Simulation summary

formula  space group  case  functional  remark  result
monoclinic hafnia  -  Ba_Hf-Ti_Hf, charge -1, spin 1/2, about C1 symmetry, nucleus: Hf with 7 O at 2.01 to 2.32 Å, 2.11 Å from the atom with the most spin  r2SCAN on HSE06 geometries  this charge is never the stable one  spin density integrated over the atom's Voronoi cell -0.004 electrons
diamond cubic Si  Fd-3m  Ga on Si's site next to Pt on Si's site, charge 0, spin 1/2, about Cs symmetry, nucleus: Si with 3 Si at 2.34 to 2.36 Å and 1 Pt at 2.35 Å, 2.35 Å from the atom with the most spin  DD-PBE0 on HSE06 geometries  -  spin density integrated over the atom's Voronoi cell 0.190 electrons
hexagonal lanthana  P-3m1, #164  F_O-Zr_La, charge -1, spin 1/2, on the O site with 6 La at a mean 2.73 Å, about C1 symmetry, nucleus: La with 7 O at 2.40 to 3.01 Å, 3.74 Å from the atom with the most spin  r2SCAN on HSE06 geometries  the cell is far too small for this state  spin density integrated over the atom's Voronoi cell 0.107 electrons
4H-silicon carbide  -  Al_Si-Si_C, 4H polytype, charge 0, spin 1/2, on the quasi-cubic site of C and the quasi-cubic site of Si, about C3v symmetry, nucleus: C with 4 Si at 1.92 to 1.93 Å, 4.9 Å from the atom with the most spin  r2SCAN on HSE06 geometries  -  spin density integrated over the atom's Voronoi cell 0.002 electrons
HZO  Pc, #7  F_O-W_Hf, polar orthorhombic phase, Hf and Zr in alternate (001) planes, charge 0, spin 3/2, on the O site with 2 Hf and 1 Zr at a mean 2.11 Å, about C1 symmetry, nucleus: O with 2 Zr at 2.01 to 2.14 Å and 1 W at 2.06 Å, 2.06 Å from the atom with the most spin  r2SCAN on HSE06 geometries  -  spin density integrated over the atom's Voronoi cell 0.113 electrons
hafnium orthosilicate  I41/amd, #141  point defect Mn_Hf, charge 0, spin 3/2, about C2v symmetry, nucleus: Si with 4 O at 1.60 to 1.64 Å, 2.66 Å from the atom with the most spin  HSE  -  spin density integrated over the atom's Voronoi cell 0.004 electrons; integrated s spin density inside the atomic PAW sphere 0.002 electrons; site-projected net spin of p character (PAW sphere) 0.002 electrons; d-orbital spin population in the atom's PAW sphere 0.001 electrons
alpha-quartz silicon dioxide  P3221, #154  Hf_Si-N_O, charge +1, spin 1, about C1 symmetry, nucleus: Hf with 5 O at 1.88 to 2.86 Å and 1 N at 2.33 Å, part of the defect, 2.33 Å from the atom with the most spin  r2SCAN on HSE06 geometries  -  spin density integrated over the atom's Voronoi cell -0.025 electrons
zinc(II) oxide  -  Cu_Zn-Si_Zn, charge +2, spin 1/2, about C1 symmetry, nucleus: Cu with 3 O at 1.88 to 1.89 Å, part of the defect and with the most spin  DD-PBE0 on HSE06 geometries  -  spin density integrated over the atom's Voronoi cell 0.753 electrons
m-zirconium dioxide  -  Nb_Zr-F_i, charge -1, spin 1/2, about C1 symmetry, nucleus: Zr with 7 O at 2.04 to 2.30 Å, 3.8 Å from the atom with the most spin  HSE  -  spin density integrated over the atom's Voronoi cell 0.007 electrons; integrated s spin density inside the atomic PAW sphere 0.002 electrons; d-orbital spin population in the atom's PAW sphere 0.005 electrons
gallium(III) phosphide  -  N_P-H_i, charge 0, spin 1/2, about C3v symmetry, nucleus: Ga with 4 P at 2.35 to 2.36 Å, 3.7 Å from the atom with the most spin, mean of 3 alike  DD-PBE0 on HSE06 geometries  -  spin density integrated over the atom's Voronoi cell 0.024 electrons
ZrSiO4  I41/amd  N on O's site next to P on Si's site, charge +1, spin 1/2, about Cs symmetry, nucleus: O with 1 Si at 1.63 Å and 2 Zr at 2.12 to 2.32 Å, 2.82 Å from the atom with the most spin, mean of 2 alike  r2SCAN on HSE06 geometries  -  spin density integrated over the atom's Voronoi cell 0.026 electrons
aluminum nitride  -  B_Al-S_N, charge 0, spin 1/2, about Cs symmetry, nucleus: Al with 4 N at 1.90 to 1.93 Å, 3.12 Å from the atom with the most spin, mean of 2 alike  DD-PBE0 on HSE06 geometries  this charge is never the stable one  spin density integrated over the atom's Voronoi cell 0.016 electrons